G₀W₀@r²SCAN run on Ca5Ga6O14 [Cmc21] finished: calculated difference between the direct and fundamental G0W0 band gaps without excitonic effects = 0.00 eV
HSE06 run on NaSrP [F-43m, #216] finished: calculated band-gap energy = 2.29 eV
r²SCAN+rVV10 run on alpha-silicon nitride(21-30) surface (remark: may be polar) finished: γ_surf = 3.17 J m-2; vs experiment: Si3N4 (phase not stated): mean surface energy = 1.8 J/m² (clean powder surface)
r²SCAN+D4 run on H2S [Pbcm] finished: shear modulus = 4 GPa, Young's modulus E = 10 GPa
r2SCAN run on CoBe3 [Fm-3m] finished: shear modulus = 93 GPa, Young's modulus E = 233 GPa
r2SCAN run on insizwaite (platinum dibismuthide), (1 0 0) surface plane finished: γ_surf = 0.59 J m-2
r²SCAN+rVV10 run on CaMnC [P4/nmm], (001) surface finished: γ_surf = 0.77 J m-2
r2SCAN run on Zr2Mn4P3 [P-62m, #189] finished: crystal density = 6.56 g/cm3, decomposition energy (negative if stable) = 26 meV per atom, cohesive energy = 4.73 eV per atom, N(E_F) = 0.44 per eV per atom
r²SCAN+DMFT at 600 K with U = 5.3 eV and a fixed double counting run on DyCr2Si2C [P4/mmm, #123], u: 5.3, double counting: fixed, bands: r2scan, kelvin: 600 (remark: 4f levels left out) finished: smaller of the magnetic-ion shares of the valence and conduction band edge states in DMFT, taken as 0 when no gap exists or a wide band sets it = 0.00 %
r2SCAN run on cubic potassium antimonide finished: crystal density = 2.63 g/cm3, decomposition energy (negative if stable) = 15 meV per atom, cohesive energy = 1.82 eV per atom; vs experiment: density = 2.59 g/cm³ (cubic, BiF3 type, X-ray density)
r2SCAN run on Mg3BiSb [P3m1, #156] finished: relative mass loss Δm/m_0 for the first Mg removal step = 9.0 %
r2SCAN run on L12 trinickel aluminide finished: crystal density = 7.69 g/cm3, decomposition energy (negative if stable) = -34 meV per atom, cohesive energy = 4.81 eV per atom, N(E_F) = 0.51 per eV per atom; vs experiment: density = 7.5 g/cm³, cohesive energy = 4.62 eV per atom (L1_2)